Calculated properties

Experiment gives ZnTiO3 (R-3) a formation enthalpy of -309.1 kcal/mol (298 K). At the r2SCAN+D3(BJ)-ATM level, ilmenite-type zinc metatitanate shows a ΔH_f of -2.68 eV per atom. According to r²SCAN, monoclinic Co₂Pt₆Ni₄Al₁₁Cd (Cm, no. 8) (remark: not the ground state) has a DOS within ~0.4 eV of E_F of 0.326 states/eV per atom, a spin polarization ratio near the Fermi energy of -6.94 % and a highest spin moment of any atom of 1.536 Bohr magnetons. In experiments on undoped Ga2S3 (Cc), the band gap is 2.8 eV. At the DD-r2SCANH level, Sb substituting for Ga (site 1 of 2) in hexagonal Ga2S3 (P61) (1 in 12) shows a calculated largest spacing between adjacent energy levels near the Fermi level of 3.176 eV and a calculated E_gap (HOMO-LUMO) of 3.176 eV. At the GGA-PBEsol level, a neutral Sn vacancy (site 1 of 2) in Pd12AuSn3 (P4/mmm) (32-atom cell) shows a DOS within ~0.4 eV of E_F of 0.867 states/eV per atom.